formula	symmetry	system	method	remark	result
4H-SiC	P6$_{3}$mc	C-site O ($\mathrm{O_{C}}$), 4H structure, neutral off-center O_C(h) at 1 × 10²⁰ cm⁻³, direction-averaged	PBEsol (partly with r²SCAN force constants) + T-matrix and Boltzmann transport	the same calculation in r2SCAN missed its lab check; from a small supercell, whose images affect the defect strongly	lattice thermal conductivity κ$_{L}$ at 300 K for a boundary mean free path of 20 nm 23.7 W/mK; lattice thermal conductivity κ$_{L}$ at 300 K for a boundary mean free path of 100 nm 47.2 W/mK; lattice thermal conductivity κ$_{L}$ at 300 K for a boundary mean free path of 1000 nm 77.7 W/mK
AlN	-	Al-site Ta ($\mathrm{Ta_{Al}}$), neutral defect with 2 unpaired electrons, concentration 1 × 10²⁰ cm⁻³	HSE06 (partly with r²SCAN force constants) + T-matrix and Boltzmann transport	the same calculation in r2SCAN missed its lab check; leaves out scattering by the defect's spin or reorientation	lattice thermal conductivity perpendicular to the c axis at 300 K 102 W/mK; lattice contribution to the thermal conductivity in the c direction at 300 K 109 W/mK
zinc-blende AlP	-	Al-site Si ($\mathrm{Si_{Al}}$), 1×10²⁰ cm⁻³ of defects in the +1 charge state, neglecting phonon-carrier scattering	r²SCAN + T-matrix and Boltzmann transport	this method missed its lab check on dopants that give free carriers	lattice thermal conductivity at 300 K with defect scattering from the mass difference only 106 W/mK
cubic diamond (C)	-	N at a substitutional site ($\mathrm{N_{C}}$), 1×10²⁰ cm⁻³ of defects in the -1 charge state, neglecting phonon-carrier scattering	r²SCAN + T-matrix and Boltzmann transport	this method missed its lab check on dopants that give free carriers	lattice thermal conductivity κ$_{L}$ at 300 K for a boundary mean free path of 20 nm 66.7 W/mK; lattice thermal conductivity κ$_{L}$ at 300 K for a boundary mean free path of 100 nm 197 W/mK; lattice thermal conductivity κ$_{L}$ at 300 K for a boundary mean free path of 1000 nm 461 W/mK
α-Al$_{2}$O$_{3}$	-	Al-site Pd ($\mathrm{Pd_{Al}}$), q = +1, without phonon-carrier scattering, orientational average	HSE06 (partly with r²SCAN force constants) + T-matrix and Boltzmann transport	the same calculation in r2SCAN missed its lab check on dopants that give free carriers; the defect's scattering is probably a little low	phononic thermal conductivity at 300 K with 1 × 10¹⁷ defects per cubic centimeter 37.3 W/mK; k$_{L}$ (300 K, defect conc. 1e18 cm⁻³) 37.2 W/mK; phononic thermal conductivity at 300 K with 1 × 10¹⁹ defects per cubic centimetre 36.2 W/mK; lattice thermal conductivity at 300 K for a defect concentration of 1 × 10²⁰ cm⁻³ 29.9 W/mK; phononic thermal conductivity at 300 K with 1 × 10²¹ defects per cubic centimetre 15.9 W/mK
ZnInGaO4	R3m	W on Ga's site, ordered model, charge +3, no free-carrier scattering, 1e20 defects/cm³	HSE06 (partly with r²SCAN force constants) + T-matrix and Boltzmann transport	the same calculation in r2SCAN missed its lab check on dopants that give free carriers; the defect's scattering is probably a little low; the real, disordered material conducts heat much less well	lattice thermal conductivity perpendicular to the c axis at 300 K 19.0 W/mK; lattice contribution to the thermal conductivity in the c direction at 300 K 15.5 W/mK